DFT results

[r²SCAN+rVV10] Pm-3m ScPd3(100) on Pnma CaSnO3(010): shortest distance across the interface = 2.02 Å, interface dipole = 0.243 eV
[r²SCAN+rVV10] PbS (100) covered by AlInAs₂ (100) [zincblende (110)], fit 4: interface separation energy = 0.444 J/m^2, shortest distance across the interface = 2.30 Å, interface dipole = 1.07 eV